Computed values

| Compound | System | Theory | Remark | Barrier for holes between the metal Fermi level and the oxide valence band edge [eV] |
|---|---|---|---|---|
| a stack of amorphous SiO2 between TaN(001) electrodes with 4.0 more O per nm² | interface 1 | PBEsol | one small model of the interface; the same calculation in HSE06 failed its lab check on electron barriers | 3.00 |
| stack of monoclinic ZrO2(010) between TiN(001) electrodes with 5.5 more O per nm² | interface 1 | PBEsol | one small model of the interface; the same calculation in HSE06 failed its lab check on electron barriers | 2.41 |
| O-enriched TiN(111)/a-HfO2/TiN(111) stack (+5.2 O/nm²) | interface 1 | LAK | one small model of the interface; the same calculation in HSE06 failed its lab check on electron barriers | 4.19 |
| Ti3AlC(001)/amorphous HfO2/Ti3AlC(001) MIM structure | interface 1 | LAK | one small model of the interface; the same calculation in HSE06 failed its lab check on electron barriers | 3.65 |
| O-enriched W(110)/a-Al2O3/W(110) stack (+6.2 O/nm²) | interface 2 | PBEsol | one small model of the interface; the same calculation in HSE06 failed its lab check on electron barriers | 2.82 |